1. clean (110) surface of tungsten, reaction Si2Cl6 → Si(SiCl3)Cl2* + Cl* at a full inhibitor layer of (dimethylamino)trimethylsilane (bound by SiMe3(NMe2) → SiC5H14N* + ½ H2; 2.0 per nm²), less one molecule per cell,, 10 Pa gas pressure, 1.48 nm² cell: transition-state theory on rev-vdW-DF2//r²SCAN+rVV10 (remark: not checked against measurements; an unconfirmed saddle; other bonds change too; with estimated vibrations) base-10 logarithm of the reverse rate coefficient in s⁻¹ at 400 °C -1.3, log10 of the reactive sticking probability at 400 °C 0.0